Simulation summary

rev-vdW-DF2 with spin-orbit coupling run on an antiparallel bilayer of HfSe2 in AbC AcB stacking, sites lettered from the bottom, anions in capitals, doped by two symmetric gates, carriers at 300 K, atoms held fixed (remark: not checked against measurements) finished: fraction of the 2DEG in layer 1 from the bottom at sheet density ns = 0.3×10¹³ cm⁻² = 0.15, fraction of the 2DEG in layer 2 from the bottom at sheet density ns = 0.3×10¹³ cm⁻² = 0.85, fraction of the 2DEG in layer 1 from the bottom at sheet density ns = 1×10¹³ cm⁻² = 0.28, fraction of the 2DEG in layer 2 from the bottom at sheet density ns = 1×10¹³ cm⁻² = 0.72, fraction of the 2DEG in layer 1 from the bottom at sheet density ns = 3×10¹³ cm⁻² = 0.40, fraction of the 2DEG in layer 2 from the bottom at sheet density ns = 3×10¹³ cm⁻² = 0.60
r2SCAN+rVV10 run on antiparallel bilayer ZrSe2 with AbC AcB stacking, site letters run upward, cations lowercase and anions uppercase, doped between two symmetric gate electrodes, Fermi statistics at 300 K, nuclei fixed (remark: not checked against measurements) finished: fraction of the 2DEG in layer 1 from the bottom at sheet density ns = 0.3×10¹³ cm⁻² = 0.18, fraction of the 2DEG in layer 2 from the bottom at sheet density ns = 0.3×10¹³ cm⁻² = 0.82, fraction of the 2DEG in layer 1 from the bottom at sheet density ns = 1×10¹³ cm⁻² = 0.31, fraction of the 2DEG in layer 2 from the bottom at sheet density ns = 1×10¹³ cm⁻² = 0.69, fraction of the 2DEG in layer 1 from the bottom at sheet density ns = 3×10¹³ cm⁻² = 0.42, fraction of the 2DEG in layer 2 from the bottom at sheet density ns = 3×10¹³ cm⁻² = 0.58
rev-vdW-DF2 with spin-orbit coupling run on 4-layer stack of H-MoTe2 in AbA BcB CaC AbA stacking, site letters run upward, cations lowercase and anions uppercase, doped between two symmetric gate electrodes, Fermi statistics at 300 K, nuclei fixed (remark: not checked against measurements) finished: fraction of the 2DEG in layer 1 from the bottom at sheet density ns = 0.3×10¹³ cm⁻² = 0.34, fraction of the 2DEG in layer 2 from the bottom at sheet density ns = 0.3×10¹³ cm⁻² = 0.41, fraction of the 2DEG in layer 3 from the bottom at sheet density ns = 0.3×10¹³ cm⁻² = 0.21, fraction of the 2DEG in layer 4 from the bottom at sheet density ns = 0.3×10¹³ cm⁻² = 0.05, fraction of the 2DEG in layer 1 from the bottom at sheet density ns = 1×10¹³ cm⁻² = 0.33, fraction of the 2DEG in layer 2 from the bottom at sheet density ns = 1×10¹³ cm⁻² = 0.38
rev-vdW-DF2 run on a 4-layer stack of MoSe2 in AbA BcB AbA BcB stacking, sites lettered from the bottom, anions in capitals, doped by two symmetric gates, carriers at 300 K, atoms held fixed (remark: not checked against measurements) finished: fraction of the 2DEG in layer 1 from the bottom at sheet density ns = 0.3×10¹³ cm⁻² = 0.16, fraction of the 2DEG in layer 2 from the bottom at sheet density ns = 0.3×10¹³ cm⁻² = 0.30, fraction of the 2DEG in layer 3 from the bottom at sheet density ns = 0.3×10¹³ cm⁻² = 0.39, fraction of the 2DEG in layer 4 from the bottom at sheet density ns = 0.3×10¹³ cm⁻² = 0.14, fraction of the 2DEG in layer 1 from the bottom at sheet density ns = 1×10¹³ cm⁻² = 0.18, fraction of the 2DEG in layer 2 from the bottom at sheet density ns = 1×10¹³ cm⁻² = 0.29
rev-vdW-DF2 run on SeWS/SWSe bilayer of Janus WSSe in the AbA BcB configuration, site letters run upward, cations lowercase and anions uppercase, doped between two symmetric gate electrodes, Fermi statistics at 300 K, nuclei fixed (remark: not checked against measurements) finished: fraction of the 2DEG in layer 1 from the bottom at sheet density ns = 0.3×10¹³ cm⁻² = 0.63, fraction of the 2DEG in layer 2 from the bottom at sheet density ns = 0.3×10¹³ cm⁻² = 0.37, fraction of the 2DEG in layer 1 from the bottom at sheet density ns = 1×10¹³ cm⁻² = 0.61, fraction of the 2DEG in layer 2 from the bottom at sheet density ns = 1×10¹³ cm⁻² = 0.39, fraction of the 2DEG in layer 1 from the bottom at sheet density ns = 3×10¹³ cm⁻² = 0.58, fraction of the 2DEG in layer 2 from the bottom at sheet density ns = 3×10¹³ cm⁻² = 0.42
DFT-LDA run on 2L GaS in the parallel AbbA BccB structure, site letters run upward, cations lowercase and anions uppercase, doped between two symmetric gate electrodes, Fermi statistics at 300 K, nuclei fixed (remark: not checked against measurements) finished: fraction of the 2DEG in layer 1 from the bottom at sheet density ns = 0.3×10¹³ cm⁻² = 0.52, fraction of the 2DEG in layer 2 from the bottom at sheet density ns = 0.3×10¹³ cm⁻² = 0.48, fraction of the 2DEG in layer 1 from the bottom at sheet density ns = 1×10¹³ cm⁻² = 0.51, fraction of the 2DEG in layer 2 from the bottom at sheet density ns = 1×10¹³ cm⁻² = 0.49, fraction of the 2DEG in layer 1 from the bottom at sheet density ns = 3×10¹³ cm⁻² = 0.50, fraction of the 2DEG in layer 2 from the bottom at sheet density ns = 3×10¹³ cm⁻² = 0.50
rev-vdW-DF2 with spin-orbit coupling run on 2L GaSe in the parallel AbbA BccB structure, site letters run upward, cations lowercase and anions uppercase, doped between two symmetric gate electrodes, Fermi statistics at 300 K, nuclei fixed (remark: not checked against measurements) finished: fraction of the 2DEG in layer 1 from the bottom at sheet density ns = 0.3×10¹³ cm⁻² = 0.50, fraction of the 2DEG in layer 2 from the bottom at sheet density ns = 0.3×10¹³ cm⁻² = 0.50, fraction of the 2DEG in layer 1 from the bottom at sheet density ns = 1×10¹³ cm⁻² = 0.51, fraction of the 2DEG in layer 2 from the bottom at sheet density ns = 1×10¹³ cm⁻² = 0.49, fraction of the 2DEG in layer 1 from the bottom at sheet density ns = 3×10¹³ cm⁻² = 0.52, fraction of the 2DEG in layer 2 from the bottom at sheet density ns = 3×10¹³ cm⁻² = 0.48